La6NbO12 (R-3), (10-11) surface, 13.2 Å film by r²SCAN → density of electronic states g(E) within roughly 0.2 eV on either side of the Fermi level 0.456 states/eV per atom
tetragonal Co2Si2Y (I4/mmm) by MS-B86bl → density of electronic states g(E) within roughly 0.2 eV on either side of the Fermi level 0.420 states/eV per atom